DFT results

rhombohedral lanthanum aluminate, Mg–F complex ($\mathrm{Mg_{Al}}$–$\mathrm{F_{O}}$), ground-state structure at each charge state q by HSEsol (remark: rough, as the host's stress is far from linear; not checked against measurements) → ∂(ε(+2/+1) − E$_{VBM}$)/∂P -9 meV/GPa, pressure coefficient of the depth of the (+2/+1) charge transition level below the conduction band edge -3 meV/GPa
ZB gallium arsenide, Si–Cu complex ($\mathrm{Si_{As}}$–$\mathrm{Cu_{Ga}}$), ground-state structure at each charge state q by DFT-HSE06 (remark: the pair may not be bound; an unsure charge correction; one charge would lose its carrier to a band) → ∂(ε(-2/-3) − E$_{VBM}$)/∂P 20 meV/GPa, pressure coefficient of the depth of the (-2/-3) charge transition level below the conduction band edge 97 meV/GPa